{"formula": "short-circuited RhAl(110)/HfO2(001)/RhAl(110) capacitor with a ferroelectric Pca2_1 film", "case": "8 cation planes thick, CsCl-type RhAl strained to fit the film, abrupt single-domain model, polarization counted from cubic fluorite, polarized from bottom to top, with one O moved from the film's outermost layer into the electrode at the bottom interface, one per 79 Å², neutral cell, planes counted from the interface that the polarization points away from", "xc": "r2SCAN+rVV10", "remark": "not checked against measurements; an electrode reconstructed", "defect-induced Δ(E_band − EF) in cation plane 1 [eV]": -0.04, "defect-induced Δ(E_band − EF) in cation plane 2 [eV]": -0.16, "defect-induced Δ(E_band − EF) in cation plane 3 [eV]": -0.17, "defect-induced Δ(E_band − EF) in cation plane 4 [eV]": -0.13, "defect-induced Δ(E_band − EF) in cation plane 5 [eV]": -0.09, "defect-induced Δ(E_band − EF) in cation plane 6 [eV]": -0.06}
{"formula": "wurtzite AlN(0001) thin film sandwiched between IrAl(110) electrodes under short-circuit conditions", "case": "8 cation planes thick, CsCl-type IrAl strained to fit the film, abrupt single-domain model, polarized from bottom to top, with one N vacancy in the outermost layer at the bottom interface, one per 83 Å², neutral cell, planes counted from the interface that the polarization points away from", "xc": "r2SCAN+rVV10", "remark": "not checked against measurements; the electrode is strained by up to 5.8%; an electrode reconstructed", "defect-induced Δ(E_band − EF) in cation plane 1 [eV]": -0.02, "defect-induced Δ(E_band − EF) in cation plane 2 [eV]": -0.02, "defect-induced Δ(E_band − EF) in cation plane 3 [eV]": -0.01, "defect-induced Δ(E_band − EF) in cation plane 4 [eV]": -0.01, "defect-induced Δ(E_band − EF) in cation plane 5 [eV]": 0.00, "defect-induced Δ(E_band − EF) in cation plane 6 [eV]": 0.00}
{"formula": "a shorted capacitor of polar (Pca21) Hf0.5Zr0.5O2 (001) between Hf(0001) electrodes", "case": "8 cation planes thick, ordered alloy, hcp Hf strained to fit the film, abrupt single-domain model, polarization counted from cubic fluorite, polarized from bottom to top, with one O moved from the film's outermost layer into the electrode at the bottom interface, one per 79 Å², neutral cell, planes counted from the interface that the polarization points away from", "xc": "r2SCAN+rVV10", "remark": "not checked against measurements; the electrode is strained by up to 5.1%", "defect-induced Δ(E_band − EF) in cation plane 1 [eV]": 0.15, "defect-induced Δ(E_band − EF) in cation plane 2 [eV]": 0.05, "defect-induced Δ(E_band − EF) in cation plane 3 [eV]": 0.04, "defect-induced Δ(E_band − EF) in cation plane 4 [eV]": 0.03, "defect-induced Δ(E_band − EF) in cation plane 5 [eV]": 0.02, "defect-induced Δ(E_band − EF) in cation plane 6 [eV]": 0.01}